DFT results

1. CdGa4O7 in C2/c: HSE06 computed band gap 3.77 eV
2. NaHgF$_{3}$ in R3c: HSE06 computed band gap 3.31 eV